Computed values

HSE predicts that xenotime-type gadolinium arsenate has a calculated smallest direct gap of 6.06 eV.

HSE gives AcCsSiO4 [Pnma, #62] a calculated bandgap of 6.33 eV.